Computed values

Crystal; Space group; System; Functional; Remark; Result
antifluorite Ir2P; -; -; PBEsol + spin-orbit coupling; -; phonon cutoff energy 53 meV
monoclinic GaAlTe3; Cc; n-type conduction; r2SCAN + spin-orbit coupling; The undoped crystal's own electrons and holes change the coefficient by 10 μV/K or more up to 10¹⁸ per cm³ at 900 K, and the second set's often at heavier doping and lower temperature too. Those values hang on the gap, and on giving electrons and holes the same relaxation time. r2SCAN usually makes a gap too narrow. HSE06 gives these bands a gap of 1.23 eV; "S at carrier concentration 1e+18 cm⁻³ and T = 600 K -482 μV/K; S at carrier concentration 1e+19 cm⁻³ and T = 600 K -288 μV/K; S at carrier concentration 1e+20 cm⁻³ and T = 600 K -126 μV/K; S at carrier concentration 1e+21 cm⁻³ and T = 600 K -58 μV/K"
monoclinic La5O2NS4; C2/m; 300 K; DFT-r2SCAN; -; "a-axis lattice thermal conductivity 2.9 W/(m·K); lattice thermal conductivity along [010] 4.4 W/(m·K); lattice thermal conductivity along [001] 1.9 W/(m·K)"
Fe4TeSe3; Amm2; -; r2SCAN+rVV10; -; "Fe root mean square displacement (1D RMSD) at 0 K 0.047 Å; Te root mean square displacement (1D RMSD) at 0 K 0.040 Å; Se root mean square displacement (1D RMSD) at 0 K 0.045 Å"